## CrO3 (Ama2), +3% uniaxial strain along [100], other dimensions held
r²SCAN results
remark: doubtful
directionally averaged hole effective mass (harmonic mean): 2.215 m_0

## ordered Ga0.5Al0.5BN2 (P3m1, #156), -1.5% biaxial strain in the (0001) plane
GGA-PBEsol results
directionally averaged hole effective mass (harmonic mean): 1.062 m_0
elastic strain energy: 7.190 meV/atom
⟨σ∥⟩ (tension positive): -9.149 GPa

## Zn2MgO3 (P3m1, #156)
GGA-PBEsol results
directionally averaged hole effective mass (harmonic mean): 0.728 m_0

## Ga2InP3 (Cm, #8), +2.25% uniaxial strain along [100]
DFT-LDA results
directionally averaged hole effective mass (harmonic mean): 0.208 m_0
elastic strain energy: 3.907 meV/atom
longitudinal stress in uniaxial tension (+) or compression (−): 2.629 GPa

## HfZr2TiO8 (Pm), -3% biaxial strain in the (001) plane
GGA-PBE results
directionally averaged hole effective mass (harmonic mean): 3.543 m_0
elastic strain energy: 5.612 meV/atom
⟨σ∥⟩ (tension positive): -1.207 GPa

## CaPbHf2O6 (P4/mmm)
DFT-LDA results
remark: doubtful
directionally averaged hole effective mass (harmonic mean): 1.789 m_0

## SnGeSb2Te5 (R3m, #160)
optB88-vdW results
remark: doubtful: the gap is so narrow that the bands may be inverted
directionally averaged hole effective mass (harmonic mean): 0.231 m_0

## ordered Cd0.5Zn0.5Se (P3m1, #156)
GGA-PBE results
directionally averaged hole effective mass (harmonic mean): 0.203 m_0
Voigt–Reuss–Hill shear modulus: 19.00 GPa
Young's modulus (Voigt–Reuss–Hill average): 50.37 GPa
elastic stiffness constant C11: 72.20 GPa
elastic stiffness constant C12: 36.62 GPa

## SrCaTi2O6 (Cmcm)
GGA-PBEsol results
remark: doubtful
directionally averaged hole effective mass (harmonic mean): 1.568 m_0

## GeTiO4 (P63, #173), on the lattice of GeSiO4
GGA-PBEsol results
directionally averaged hole effective mass (harmonic mean): 2.655 m_0

## ordered In0.8Al0.2P (R3m, #160), +2% uniaxial strain along [0001], other dimensions held
vdW-DF-cx results
directionally averaged hole effective mass (harmonic mean): 0.178 m_0

## HfSi3O8 (Immm, #71), on the lattice of GeSi3O8
GGA-PBEsol results
directionally averaged hole effective mass (harmonic mean): 1.426 m_0

## ZnSiO3 (Ibam, #72)
DFT-LDA results
directionally averaged hole effective mass (harmonic mean): 1.628 m_0

## rutile TiO2 (P42/mnm, #136), +1.8% shear strain between [110] and [001]
WC results
directionally averaged hole effective mass (harmonic mean): 2.884 m_0
measured: unstrained TiO2 (anatase, I41/amd): hole mass 0.8 m_e

## Lu2CdS4 (Fd-3m)
GGA-PBE results
directionally averaged hole effective mass (harmonic mean): 0.464 m_0
Voigt–Reuss–Hill shear modulus: 24.72 GPa
Young's modulus (Voigt–Reuss–Hill average): 65.96 GPa
elastic stiffness constant C11: 88.87 GPa
elastic stiffness constant C12: 54.99 GPa

## AlB2N2Sb (Cm, #8)
revPBE+D3(BJ) results
remark: doubtful: it relaxed to a cell whose proportions differ from the given one's by over 8%
directionally averaged hole effective mass (harmonic mean): 0.207 m_0

## SnCd2MgO4 (Amm2, #38), +1% uniaxial strain along [010]
r2SCAN+D3(BJ) results
directionally averaged hole effective mass (harmonic mean): 0.721 m_0
elastic strain energy: 0.239 meV/atom
longitudinal stress in uniaxial tension (+) or compression (−): 0.642 GPa

## Hf2ZrTiO8 (R3m), at 4 GPa
GGA-PBE results
directionally averaged hole effective mass (harmonic mean): 0.753 m_0

## Al6PAs3Sb2 (P3m1, #156)
GGA-PBE results
directionally averaged hole effective mass (harmonic mean): 0.263 m_0

## ordered In0.75Ga0.25Se, 2D form, +2.4% uniaxial strain in its plane, at right angles to a shortest lattice vector
GGA-PBE results
remark: doubtful
directionally averaged hole effective mass (harmonic mean): 2.529 m_0

## Sc2Se3 (Pnma, #62), -1% biaxial strain in the (100) plane
revTPSS results
remark: doubtful: the gap is so narrow that the bands may be inverted
directionally averaged hole effective mass (harmonic mean): 0.585 m_0

## ordered Y3Sc0.5In0.5N4 (C2/m, #12)
r²SCAN results
directionally averaged hole effective mass (harmonic mean): 0.552 m_0

## Al5P3Sb2 (R3m)
WC results
directionally averaged hole effective mass (harmonic mean): 0.249 m_0

## ordered Hf0.5Zr0.5O2 (Pc, #7), +2.4% uniaxial strain along [010], other dimensions held
SCAN results
directionally averaged hole effective mass (harmonic mean): 2.086 m_0